DFT results

rev-vdW-DF2 predicts that LaAgPt2Zn2 [Cccm] has a density of states N(E) averaged over approximately EF ± 0.4 eV of 0.447 states/eV per atom.
HSE06 gives TiCo3B [Pm-3m] a lowest ω_opt(Γ) (< 0 if imaginary) of 156.4 1/cm.
BEEF-vdW gives LaYH4 [P4/mmm] (m/n superlattice, m = 1, n = 1) an E_form of -0.62 eV/atom.
r2SCAN predicts that Mo2Ru [P-3m1] has a theoretical density of 10.78 g/cm³, a nearest-neighbor distance averaged over all atoms of 2.647 Å, a unit-cell parameter a of 4.379 Å, a unit-cell edge length c of 5.434 Å and a ⟨d⟩ from the Mo site to its 8 NNs of 2.691 Å.
MS-B86bl gives orthorhombic-II HfO2 ((001)-plane biaxial strain: +1.2%) an E_strain of 3.364 meV per atom and a direction-averaged in-plane stress σip (positive for tension) of 4.784 GPa.
r²SCAN+D3(BJ) predicts that 3R-MoSe2 [R3m] ((0001)-plane biaxial strain: +2.4%) has an E_strain of 15.34 meV per atom and a direction-averaged in-plane stress σip (positive for tension) of 4.985 GPa.
LDA gives ordered Mg0.5Cd0.5O [I-42d] a conduction-band effective mass of 0.23 m0.
r2SCAN predicts that Cu3Sn [P63/mmc] has a lowest ω_opt(Γ) (< 0 if imaginary) of 85.56 1/cm.